Computed values

Calculations on InAl2As3 [Imm2] (at 4 GPa) with DFT (PBEsol) (remark: without LO-TO splitting) yield a top optical phonon of 377 cm⁻¹.
With DD-RSH-CAM+SOC, we obtain for SnGe3S8 [C2/m] a calculated band gap of 1.63 eV.
With r2SCAN+SOC, we obtain for Na2AgTlBr6 [R3] an energy of formation of -1.15 eV per atom.
Calculations on GaBNAs [P-6m2] with PBEsol on HSE06 bands + spin-orbit coupling yield an electron mobility at 300 K (mean over directions) of 1548 cm²/(V s), an electron mobility at 300 K (in the basal plane) of 2206 cm²/(V s), an electron mobility at 300 K (along c) of 232.9 cm²/(V s), an electron mobility at 300 K (in the strained plane, on average) of 2206 cm²/(V s), an electron mobility at 300 K (normal to the strained plane) of 232.9 cm²/(V s) and a hole mobility at 300 K (mean over directions) of 725.6 cm²/(V s).
Calculations on Cu2AuIn [P4/mmm] with r2SCAN meta-GGA yield a lowest optical phonon at the zone centre (negative if imaginary) of 56.81 cm⁻¹.
With PET-OMAD-S+D3(BJ) (machine-learned potential), we obtain for Zr3SeS5 [R3] (-1% equibiaxial strain in (0001)) (remark: without LO-TO splitting) a top optical phonon of 344 cm⁻¹.
Calculations on NaRuO3 [R-3c] with DFT (PBEsol) yield an energy of formation of -1.24 eV per atom.
Calculations on Na2CdZn3AlGaTe8 [P1] with MACE-MPA-0 (machine-learned potential) yield a shear modulus (Hill average) of 11.09 GPa, a Young's modulus (Hill average) of 29.61 GPa, a Poisson's ratio (Hill average) of 0.335, a longitudinal speed of sound in a polycrystal of 3.130 km/s, a transverse speed of sound in a polycrystal of 1.558 km/s and an elastic Debye temperature of 161.5 K.
Calculations on Ta2VSiC4 [P3m1] with MACE-MPA-0 (machine-learned potential) (remark: without LO-TO splitting) yield a top optical phonon of 598 cm⁻¹.
Calculations on Pb4SSe2Te [P2/m] (+1.6% biaxial strain in the (001) plane, other dimensions held) with GFN1-xTB (tight binding) yield a lowest optical phonon at the zone centre (negative if imaginary) of -103.2 cm⁻¹.
Calculations on zinc blende beryllium monosulfide ([001] axis strained uniaxially by +1%) with DFT (PBEsol) (remark: without LO-TO splitting) yield a top optical phonon of 575 cm⁻¹.
With optPBE-vdW, we obtain for GeSc4STe6 [P-3m1] an energy of formation of -1.11 eV per atom.
With rVV10, we obtain for C5Bi4 [R3c] an energy of formation of 1.41 eV per atom.
Calculations on Zr3TiSe2Te6 [P2/m] with HSE06+D3(BJ) yield an energy of formation of -1.10 eV per atom.
With PBEsol+D3(BJ), we obtain for In3BP4 [Pmm2] a calculated smallest direct gap of 0.496 eV.
With WC, we obtain for SiGe [R-3m] a calculated smallest direct gap of 0.439 eV.
With r2SCAN+D3(BJ), we obtain for baddeleyite-type TiO2 [P21/c] a lowest optical phonon at the zone centre (negative if imaginary) of 132.3 cm⁻¹, a mean electronic relative permittivity of 6.934 and a long-wavelength refractive index (mean over directions) of 2.633. Experimentally, TiO2 (phase not stated) has a refractive index of 2.71 (polymorph). Experimentally, TiO2 (rutile, P42/mnm) has an electronic permittivity of 7.33 (low temperature).
Calculations on CaCuO2 [P4/mmm] (uniaxial strain ∥ [100]: +2%, transverse dimensions constant) with MS-PBEl yield a calculated band gap of 0.00 eV. Experimentally, unstrained CaCuO2 (P4/mmm) has a band gap of 1.5 eV.
Calculations on CaPdAuZn [R3m] with r2SCAN+SOC yield a density of states within about 0.2 eV of the Fermi level of 0.349 states/eV per atom and a mean Fermi velocity of 8.068 10⁵ m/s.
Calculations on Fr2CsI3Cl6 [C2/m] with r2SCAN meta-GGA yield a static permittivity of 7.5.
With MACE-MPA-0 (machine-learned potential), we obtain for RuIrGe2 [P4/mmm] a lowest optical phonon at the zone centre (negative if imaginary) of 48.52 cm⁻¹.
Calculations on SrZrF6 [P312] with DD-r2SCANH yield a calculated smallest direct gap of 13.49 eV.
With BEEF-vdW, we obtain for CsRbK2I4 [P2/m] a transverse speed of sound in a polycrystal of 1.300 km/s and an elastic Debye temperature of 115.0 K.
Calculations on K3Tl2InO6 [C2/m] with r2SCAN+D3(BJ)-ATM yield a volume of 15.2 Å³ per atom.